Computed values

According to DFT (r2SCAN), Li on Al's site next to Li on Al's site in wurtzite AlN (space group P63mc) (in its lowest form at each charge) (remark: the pair may not be bound; not checked against measurements) has a minimum principal component of the elastic dipole tensor, charge state -3, Fermi level at the valence band maximum (positive for expansion) of -12.2 eV, an intermediate principal component of the defect elastic dipole in charge state -3, Fermi energy at the valence-band maximum, positive for a defect that expands the host of 23.4 eV and a maximum eigenvalue of the elastic dipole tensor P_ij for q = -3 and E_F = E_VBM (positive = expansive) of 23.8 eV.

At the optB88-vdW//rev-vdW-DF2 level, Al(CH3)Cl adsorbed on the Al/Ru termination of RuAl(110) (remark: the same calculation in rev-vdW-DF2 missed its lab check) shows a formation energy (reference phases: Al(s), CH4(g), HCl(g), H2(g)) of -2.41 eV.

At the HSE06 ΔSCF on r²SCAN+rVV10 geometries level, a Cl atom (bonded to Al, and to Hf of the surface) of intact adsorbed AlMeCl2 on (-111)-oriented monoclinic HfO2 after surface hydroxylation (2.3 × 10¹⁴ terminal and 2.3 × 10¹⁴ bridging OH groups/cm²) (surface coverage 0.76 nm⁻²) (remark: its lab check passed, but had no case like this; a bond of the surface opens) shows a Cl 2p3/2 core-level binding energy (CLBE, from the surface's pre-adsorption vacuum level, aligned to one measured peak) of 203.74 eV.

According to LDA on r²SCAN+rVV10 geometries, a free-standing (110) film of 6 cation layers cut from rutile (P42/mnm) SnO2 (2×1 cell, bare, doped with 1 Ti for Sn per 43 Å² cell, dopants in the second cation layer) (remark: the same calculation in r2SCAN+rVV10 missed its lab check) has a segregation energy relative to the slab center (negative = favorable) of -0.074 eV per Ti.

At the DFT (r2SCAN) level, CuPd (space group Pm-3m) shows an a-axis lattice constant of 2.980 angstrom. In the lab, it shows a = 2.988 Å (CsCl type).

According to hybrid DFT (HSE06), In on Si's site near the interface of HfO2 on Si(001) (3.0 Å into the Si from interface 1, the upper (001) face of Si against HfO2) (remark: one site in one model; shallow levels aren't counted) has a charge state of lowest formation energy with E_F at the silicon valence band edge of 1 e and a q at E_F = E_CBM of Si of -1 e.

At the DFT (r2SCAN) level, the Ia-3 phase of In2O3 with bromine incorporated at 2.08% of its oxygen sites (9.5×10²⁰ dopants per cm³) (non-SOC calculation, ordered array of neutral impurities, host at its undoped r2SCAN lattice constants) (remark: the same calculation in HSE06 missed its lab check) shows a calculated doping-induced band gap change between the host-like band edges of 0.016 eV.

According to DFT (r2SCAN), an Y–Y defect pair (YZr–YZr) in m-ZrO2 (defect charge of 0) (remark: such values missed their lab check) has a defect-induced change in the 1s binding energy of one oxygen atom 5.7 Å from the center of the defect (initial-state model, relative to the perfect crystal) of 0.21 eV.